compound  case  theory  remark  E_seg at the most favorable segregation site, relative to a substitutional site in bulk Mo (negative if bound) [eV]
hafnium at the Σ13 (510)[001] symmetric tilt boundary of body-centered cubic Mo  one solute atom per 0.76 nm²  RPBE  the same calculation in r2SCAN missed its lab check  -1.04